Calculated properties

Calculations on polar orthorhombic (Pca21) Hf<sub>0.5</sub>Zr<sub>0.5</sub>O<sub>2</sub> with Zn on 6.25% of the cation sites and compensating vacancies on 3.12% of the O sites (stress-free, one quasi-random Hf15Zr15Zn2O62 cell, uniform polarization reversal with oxygen crossing the cation planes, through Pbcm) with PBEsol (remark: the same calculation in r2SCAN+rVV10 missed its lab check; real films switch at far lower fields) yield an intrinsic coercive field for forward switching, from the steepest slope of the energy path of 21.0 MV/cm and an intrinsic coercive field from the maximum slope of the switching path, backward of 14.3 MV/cm.